- trigonal SrUTaO6 (P-31c): r2SCAN+U electron effective mass 11.00 m_e
- monoclinic La2AuS4 (P2_1/c): HSE06 hybrid DFT computed least direct gap 2.67 eV, computed band gap with spin-orbit coupling 2.47 eV, computed least direct gap with spin-orbit coupling 2.65 eV